r2SCAN run on SrFeCuAs2 (I-4m2, tetragonal) finished: magnetic moment = 0.0 μB/atom
r2SCAN run on ZrNiP (P63/mmc, hexagonal) finished: magnetic moment = 0.0 μB/atom
r2SCAN+rVV10 run on TlBa2GdTe4 (Fmm2, orthorhombic) finished: magnetic moment = 0.0 μB/atom
HSE06 run on B1 RbF finished: magnetic moment = 0.0 μB/atom
r2SCAN+rVV10 run on K2PtAt6 (I4/mmm) finished: magnetic moment = 0.0 μB/atom
PBE run on Cs4PbMnTe4 (I-4) finished: magnetic moment = 0.0 μB/atom
PBE run on BaZnGe (P63/mmc, hexagonal) finished: magnetic moment = 0.0 μB/atom
r2SCAN+rVV10 run on CsAgCl2 (C2/c) finished: magnetic moment = 0.0 μB/atom
r2SCAN run on RbCuCdS2 (I-4m2, tetragonal) finished: magnetic moment = 0.0 μB/atom
r2SCAN run on Li4SmMg4Cd (P4/m, tetragonal) (remark: 4f moments left out) finished: magnetic moment = 0.0 μB/atom
r2SCAN run on Ca3Au3Sb4 (I-43d) finished: magnetic moment = 0.0 μB/atom
r2SCAN run on Cs2SrBr2Cl2 (I4/mmm, tetragonal) finished: magnetic moment = 0.0 μB/atom
r2SCAN run on Zr5BSb3 (P63/mcm, hexagonal) finished: magnetic moment = 0.0 μB/atom
r2SCAN+U run on CaVO2 (R-3m, rhombohedral) finished: magnetic moment = 0.0 μB/atom
HSE06 run on BaBe2Al2HfO8 (P-3, trigonal) finished: magnetic moment = 0.0 μB/atom
r2SCAN run on CsMn3S4 (P2, monoclinic) finished: magnetic moment = 0.5 μB/atom